Simulation summary

monoclinic Hf6RuIr5 (P2/m)
functional: r2SCAN meta-GGA
density of states at the Fermi level with spin-orbit coupling: 0.50 per eV per atom
E_coh (SOC): 7.13 eV per atom

tetragonal TiTa2Mn3 (P4/mmm)
functional: r2SCAN meta-GGA
shear modulus μ: 98.1 GPa
modulus of elasticity: 256 GPa
negative ratio of transverse to axial strain: 0.31
D_calc: 11.5 g/cm^3
K: 221 GPa
A_U: 0.77

cubic Rb2LiAmBr6 (Fm-3m)
functional: r²SCAN+rVV10
hole effective density of states (Nv) at 300 K: 3e+20 cm^-3
valence-band separation E_v1 − E_v2 within the VBM spin channel: 0.00 eV
magnitude of the VBM offset between spin channels: 0.91 eV

Ti2PdPtGe2 (Pm)
functional: r2SCAN meta-GGA
atomic volume: 17.4 A^3/atom